formula, symmetry, system, method, result
ThOs2, Fd-3m, -, r²SCAN, density 17.87 g/cm³; energy above competing phases 9 meV/atom; cohesive energy 7.64 eV/atom; states at Fermi level 0.77 per eV per atom
LaRh3Ge2, Imma, -, r²SCAN, net magnetic moment 0.00 μB per atom
WMoTe4, Pmma, compare: mixture, RPBE, volume in RPBE 35.68 Å³ per atom; formation energy in RPBE -0.165 eV per atom
Sr2TiSiO6, Fm-3m, -, HSE06, volume 10.7 Å³ per atom
LiZrHTeO6, P1, -, r2SCAN+rVV10, calculated least direct gap 3.77 eV
GeSiO4, P3121, -, GGA-PBE, density 3.31 g/cm³; energy above competing phases 23 meV/atom; cohesive energy 5.63 eV/atom
Cu2Ta3S6, Cm, -, GGA-PBE, density 7.37 g/cm³; energy above competing phases 9 meV/atom; cohesive energy 5.43 eV/atom; states at Fermi level 0.28 per eV per atom
YFe(BO3)2, R-3, -, r2SCAN+U, net magnetic moment 0.00 μB per atom